Q: What does r2SCAN meta-GGA give for Fe2Co2Ga [No. 166]?
A: The net spin moment is 1.75 μB per atom.

Task: estimate the HSE06 hybrid DFT result for LaCuW2O8 [No. 2].
Answer: net spin moment 0.00 μB per atom

Task: estimate the r2SCAN meta-GGA result for ZrPd2Al5 [No. 139].
Answer: calculated density 5.78 g cm⁻³, energy relative to competing phases -5 meV/atom, cohesive energy Ec 4.72 eV per atom and DOS at the Fermi level 0.18 per eV per atom

Q: What does r2SCAN meta-GGA give for Ba3Ge5 [No. 63]?
A: The net spin moment is 0.00 μB per atom.

Task: estimate the r2SCAN meta-GGA result for a (001) slab of Pd3B [No. 62] (remark: on (001), next to Pd).
Answer: Ea(H2S* dissociation, r2SCAN) 0.12 eV, EFS(H2S dissociation, adjacent fragments, r²SCAN) -1.47 eV and r2SCAN saddle-point energy for H2S dissociation -0.64 eV

Task: estimate the r2SCAN meta-GGA result for YBi7Zn16V8O48 [P1].
Answer: formation energy -2.00 eV per atom

Task: estimate the r²SCAN+rVV10 result for LiCaN [Pnma].
Answer: shear modulus μ 44 GPa and elastic modulus 110 GPa

Task: estimate the r2SCAN meta-GGA result for Fe7Si4O16 [No. 14].
Answer: calculated density 4.30 g cm⁻³, energy relative to competing phases 90 meV/atom and cohesive energy Ec 5.69 eV per atom

Q: What does HSE06 hybrid DFT give for AgPd3S4 [No. 223]?
A: The calculated band-gap energy is 0.00 eV.

Q: What does HSE06 hybrid DFT give for CaLa2Se4 [No. 122]?
A: The calculated Eg^dir is 2.63 eV and the calculated SOC-corrected band gap is 2.46 eV.

Task: estimate the r2SCAN meta-GGA result for a (103) slab of TbNi2Si2 [No. 139] (spin polarisation off).
Answer: WF 4.14 eV

Task: estimate the r2SCAN meta-GGA result for a (110) slab of Er4Pd3Cu [No. 229].
Answer: surface formation energy 1.17 J/m²

Task: estimate the r²SCAN+rVV10 result for Y4MgS2 [No. 63] (remark: the magnetic order is undecided).
Answer: net spin moment 0.07 μB per atom

Q: What does r2SCAN meta-GGA give for Tl2HgSnSe4 [No. 121]?
A: The incompressibility is 27 GPa.

Q: What does HSE06 hybrid DFT give for RbLa2CuSe4 [Cmcm]?
A: The volume is 29.7 Å³ per atom.

Q: What does RPBE give for a (116) slab of Ni7SnP2 [No. 139] (remark: on (116), C next to Ni, O to Ni and Sn)?
A: The Ea(CO(g) dissociative adsorption, RPBE) is 1.97 eV, the RPBE energy barrier for CO dissociation from the molecularly adsorbed state is 3.71 eV, the DFT-RPBE transition state energy for dissociative chemisorption of CO is 1.97 eV and the RPBE dissociative adsorption energy of CO (adjacent fragments) is 0.87 eV.